Simulation summary

a (111) superlattice of rock-salt MgO and BeO, 2 and 1 cation planes in turn, stress-free
functional: r2SCAN+rVV10
remark: not checked against measurements; the rock-salt cell is probably only metastable; the rock-salt cell is far from its ideal form
formation energy from 0.667 MgO (rock salt) + 0.333 BeO (wurtzite): 347.6 meV per formula unit